{"compound": "B₂Se₄Sr", "space_group": "Cc, No. 9", "method": "DFT-r2SCAN", "formation energy [eV per atom]": -0.8}
{"compound": "BBr₆Sc₄", "space_group": "Pbam, No. 55", "method": "r²SCAN+rVV10", "mean Bader charge (Sc) [e]": 1.68, "mean Bader charge (B) [e]": -2.39, "mean Bader charge (Br) [e]": -0.72}